Simulation summary

transition-state theory on rev-vdW-DF2//r2SCAN+rVV10 run on clean tungsten (110) surface, bis(tert-butylimido)bis(dimethylamido)molybdenum adsorbed on a full inhibitor layer of pyridine (bound by pyridine → C5H4N* + ½ H2; 4.7 per nm²), 1.48 nm² slab cell, gas phase at 10 Pa (remark: not checked against measurements; with estimated vibrations) finished: log10(equilibrium coverage) of the molecularly adsorbed species at 250 °C, as a fraction of sites and with reactions neglected = -10.7
HSE06 on r2SCAN geometries run on a-InGaZnO (In:Ga:Zn = 2:3:1), O atom (bonded to 1 In and 2 Ga; 2.58 Å from the defect) at an O vacancy (charge +2; the missing O was bonded to 2 Ga and 1 Zn; nearest metals Zn at 1.6 Å, Ga at 2.4 Å, Ga at 2.7 Å, Zn at 3.5 Å and Ga at 3.5 Å) (remark: such values missed their lab check; a learned potential made the glass) finished: nuclear quadrupole coupling constant C_Q of ¹⁷O = 4.77 MHz
scalar-relativistic MP2 run on pair of neutral Tc and Os atoms in vacuum, lowest electronic state found, head-on collision, vs. center-of-mass energy (remark: not checked against measurements; lacks spin-orbit coupling, which matters here; far from CCSD(T), as second order isn't enough) finished: distance of closest approach at 3 eV = 1.592 Å, distance of closest approach at 10 eV = 1.505 Å
rev-vdW-DF2 run on elementary step Mo(NH2)Br3* → Mo(NH)Br3* + H* on β-Mo2N(001) (Mo/N termination) finished: N-H bond length in the transition state (breaking bond) = 1.45 Å, absolute value of the transition-state imaginary frequency, frozen slab = 1343 cm⁻¹, net Bader charge of the adsorbate at the transition state = -1.22 e, zero-point energy contribution to the forward activation barrier = -0.22 eV
rev-vdW-DF2 run on Ni(Me-amd)2 adsorbed on Ni(111), Me-amd: N,N'-dimethylacetamidinate (remark: this method missed its lab check on binding energies) finished: ΔG_ads (harmonic approximation, 200 °C, 10 Pa) = -1.40 eV, ΔG_ads (harmonic approximation, 300 °C, 10 Pa) = -0.98 eV, ΔG_ads (harmonic approximation, 400 °C, 10 Pa) = -0.57 eV
r2SCAN+rVV10 with HSE06 band edges run on 2H-WSe2 in P63/mmc, Ba on W's site (remark: such peaks were too low in GaN) finished: photoluminescence peak energy for radiative recombination of a valence-band hole with the defect in charge state -2 = 0.97 eV
r2SCAN+rVV10 run on dried amorphous SiO2 surface exposing strained silicon atoms and bearing 1.4 free OH groups per square nanometer, band of the rock of CH3 bonded to Si (mixed with the antisymmetric Si-C stretch of CH3 bonded to Si; the 2nd highest in wavenumber of 3 such; 2 modes per cell) at the reacting site after the step O-H* + SiMe3(NMe2) → O-SiMe3* + HNMe2, computational cell 1.5 nm² in area (remark: not checked against measurements; one small patch, and a learned potential made the glass; the product may have lower forms) finished: I_IR per cell (E ⊥ surface) = 17 km/mol
ωB97M-V//ωB97X-D3(BJ) run on the gas-phase dissociation MnO3 → MnO2 + O (remark: not checked against measurements; unsure, as CCSD(T) disagrees; the double hybrid and the other functionals disagree) finished: bond dissociation energy at 0 K = 3.48 eV